HfTiMo4 (F-43m) by r²SCAN => reflectance at 450 nm 59 %, reflectance at 550 nm 64 %, reflectance at 633 nm 64 %, reflectance at 650 nm 64 %
rhombohedral C4NbZr3 (R-3m) by r²SCAN => reflectance at 450 nm 41 %, reflectance at 550 nm 41 %, reflectance at 633 nm 41 %, reflectance at 650 nm 41 %
Y2Bi (P4/nmm) by r²SCAN+rVV10 => reflectance at 450 nm 38 %, reflectance at 550 nm 38 %, reflectance at 633 nm 38 %, reflectance at 650 nm 37 %
Nb4MoRu (P4/mmm) by r²SCAN => reflectance at 450 nm 61 %, reflectance at 550 nm 62 %, reflectance at 633 nm 62 %, reflectance at 650 nm 62 %
tetragonal Au4BaPt2 (I4/mmm) by r²SCAN => reflectance at 450 nm 49 %, reflectance at 550 nm 49 %, reflectance at 633 nm 53 %, reflectance at 650 nm 54 %
orthorhombic Pd3Pt4Rh (Immm) by r²SCAN => reflectance at 450 nm 73 %, reflectance at 550 nm 78 %, reflectance at 633 nm 81 %, reflectance at 650 nm 82 %
rhombohedral Ag3GaY4 (R-3m) by r²SCAN => reflectance at 450 nm 39 %, reflectance at 550 nm 43 %, reflectance at 633 nm 46 %, reflectance at 650 nm 47 %
hexagonal GeIrLa (P63/mmc) by r²SCAN => reflectance at 450 nm 51 %, reflectance at 550 nm 46 %, reflectance at 633 nm 49 %, reflectance at 650 nm 49 %